Simulation summary

With r2SCAN+rVV10, we obtain for the reaction SiH4(g) + H* → SiH3* + H2(g) (exchange with a surface group; the molecule's H atom bonds to the surface group's H atom, and the rest of the molecule stays on the surface) at a surface N adatom on H-covered AlN(0001)-2×2 with N adatoms (1.00 nm² cell) (remark: not checked against measurements; the product isn't quite the equation's) an E_rxn with the gaseous product still adsorbed, relative to the separated reactants of 2.27 eV. With CCSD(T)//ωB97X-D3(BJ), we obtain for the gas-phase ion-pair dissociation e⁻ + SiHF2Cl → SiF2Cl⁺ + H⁻ + e⁻ (remark: not checked against measurements) a thermodynamic energy threshold E_thr at 0 K of 11.97 eV. Calculations on *CH3CH(CH3)NCHC → *CH3C(CH3)NCHC + *H on CoSi2(111) (Si-terminated) with harmonic transition-state theory on RPBE//rev-vdW-DF2 yield a 200 °C forward rate constant, log10(k/s⁻¹) of -1.2, a 300 °C forward rate constant, log10(k/s⁻¹) of 1.2, a 400 °C forward rate constant, log10(k/s⁻¹) of 3.0 and a log10 of the reverse rate constant in s⁻¹ at 300 °C, per site at unit coverages of 3.0. With r2SCAN + Landauer transport, we obtain for the Σ11 (77-1)/(-5-57)[1-10] asymmetric tilt grain boundary in fcc Ag (remark: this method missed its lab check; a lower structure may exist) a Sharvin-corrected specific resistance of 0.173 fΩ m², an average probability that an electron coming from the (77-1) grain is reflected of 15.2 %, an average probability that an electron coming from the (-5-57) grain is reflected of 11.4 % and a G/A (Landauer) of 0.7670 ×10¹⁵ S/m². Calculations on the vapor-phase oxidative addition (OA) step Mo(C6H6)(CO)2 + NH3 → MoH(C6H6)(NH2)(CO)2 with ωB97X-D3(BJ) yield a product N-H distance for the bond that was broken of 3.61 Å, a residual N···H Mayer bond order in the product after cleavage of that bond of 0.00, a length of the newly formed Mo–N bond in the product of 2.13 Å, a MBO(Mo–N) for the new bond in the product of 1.00, a length of the newly formed Mo–H bond in the product of 1.71 Å and a MBO(Mo–H) for the new bond in the product of 0.81. Calculations on *SiCl2I → *SiClI + *Cl on Mo3Si(110) (Si-terminated) with harmonic transition-state theory on RPBE//rev-vdW-DF2 yield a 200 °C forward rate constant, log10(k/s⁻¹) of 9.0, a 300 °C forward rate constant, log10(k/s⁻¹) of 9.7, a 400 °C forward rate constant, log10(k/s⁻¹) of 10.2 and a log10 of the reverse rate constant in s⁻¹ at 300 °C, per site at unit coverages of 10.4. With DFT (r2SCAN), we obtain for the fcc Rh(111) / 4 atomic planes of Mo2N (fcc metal with ordered N in half of its octahedral holes)(001) / fcc Rh(111) junction (stack listed bottom to top, 15:5:15 surface unit cells, maximum strain 2.5%, twist between close-packed rows of successive crystals 4° then 4°, leads twinned) (remark: an idealized interface) a net Bader charge per unit area of the lower Rh of -2.5 e/nm², a net Bader charge per unit area of the Mo2N of 5.1 e/nm² and a net Bader charge of the upper Rh normalised to interface area of -2.5 e/nm². With RPBE on rescaled r2SCAN geometries, we obtain for decohesion between adjacent (100) planes in TaAl3 (I4/mmm, No. 139) (D022 structure, cut between atomic planes 1.92 Å apart, with Ta and Al outermost on both sides) (remark: not checked against measurements) a work of cleavage into two relaxed (1×1) surfaces of 3.66 J/m², a rigid W_sep (both faces together, unrelaxed) of 3.77 J/m² and an ideal cleavage strength (rigid separation, estimated at the opening where the r2SCAN stress peaks) of 27.4 GPa. Calculations on a Ga atom (with a share of the trapped electrons; neighbours O at 1.84, 1.89 and 1.92 Å; nearest metal In at 2.62 Å; 3.68 Å from the defect) at interstitial H (charge -1; as a hydroxyl; nearest metals Ga at 2.4 Å, Zn at 2.5 Å, In at 2.5 Å, Zn at 3.0 Å and In at 3.0 Å) in InGaZnO4 (amorphous, low density, 4.75 g/cm³) with LAK on r2SCAN geometries (remark: such values missed their lab check; a learned potential made the glass; it may ionize in a larger cell; metals trap two of the electrons, and in HSE06 such forms are almost never as stable as charge +1) yield a ⁷¹Ga NMR quadrupolar coupling parameter C_Q of 18.2 MHz and a quadrupolar asymmetry parameter ηQ of 0.57. Calculations on gaseous BH(NH2)2 (name: diaminoborane) with B2GP-PLYP-D3(BJ)//ωB97X-D3(BJ) yield a first vertical ionization energy of 9.40 eV. Calculations on an O atom (bonded to 2 In, 1 Ga and 1 Zn at 1.89 to 2.37 Å) in amorphous In-Ga-Zn oxide (In:Ga:Zn = 1:1:4) (defect-free, quenched sample 3) with DFT (r2SCAN) (remark: such values missed their lab check; a learned potential made the glass) yield a ¹⁷O quadrupolar coupling constant C_Q of -1.60 MHz and a quadrupolar asymmetry parameter ηQ of 0.38. Calculations on the reaction Ru(CH3)Cp(CO)2* + O* → Ru(CH3)Cp(CO)* + CO2* on Ru(0001) with harmonic transition-state theory on r2SCAN+rVV10//rev-vdW-DF2 (remark: the same calculation in rev-vdW-DF2 missed its lab check on barriers; a lower path, on which other bonds change too, may exist) yield a log10 of the site-normalized forward rate constant in s⁻¹ at unit coverages, 200 °C of -8.0, a log10 of the site-normalized forward rate constant in s⁻¹ at unit coverages, 300 °C of -4.4, a log10 of the site-normalized forward rate constant in s⁻¹ at unit coverages, 400 °C of -1.9 and a log10 of the reverse rate constant in s⁻¹ at 300 °C, per site at unit coverages of 2.8. With r2SCAN+rVV10, we obtain for the removal of one surface atom as CuCl2(g) on Cu(110) slab, initially bare, with Cl surface coverage of 2.8 atoms per square nanometre (cell area 0.72 nm²) (remark: not checked against measurements; an upper bound) a ΔE_removal at the most favorable site found, with any ligands drawn from the surface of 5.08 eV. Calculations on Al vacancy in AuAl (P21/m) (site of multiplicity 2 and symmetry m, lowest such form found, cell with β = 92°) with RPBE + dilute-defect thermodynamics (remark: the same calculation in r2SCAN missed its lab check on diffusion in compounds) yield an effective formation energy at 300 °C in the stoichiometric crystal of 0.67 eV, an apparent defect formation energy at 300 °C, 0.2 at.% excess Al of 1.02 eV and an apparent defect formation energy at 300 °C, 0.2 at.% excess Au of 0.11 eV. Calculations on the reaction [C2H3O2]* + HfCp2Me2 → Me* + [C2H3O2]Hf(C5H5)2Me* (HfCp2Me2 = bis(cyclopentadienyl)dimethylhafnium) at a full inhibitor layer of acetic acid (bound by AcOH + OH* → C2H3O2* + H2O; 6.7 per nm²), less one molecule per cell, on amorphous HfO2 surface bearing 6.7 OH groups per nm² (supercell area of 1.19 nm²) with r2SCAN+rVV10 (remark: not checked against measurements; an unconfirmed saddle; one patch of a glass that a learned potential made) yield an apparent barrier (transition state vs. separated reactants) of 0.82 eV and an ETS − EIS, with the adsorbed state as initial state (IS) of 1.55 eV. With optB88-vdW//rev-vdW-DF2, we obtain for Al(CH3)2Cl_ads on tungsten (110) (remark: the same calculation in rev-vdW-DF2 missed its lab check; some starts fell apart, so it may be short-lived) an Ead (negative = bound) of -2.03 eV and a formation energy (reference phases: Al(s), CH4(g), HCl(g), H2(g)) of -2.10 eV.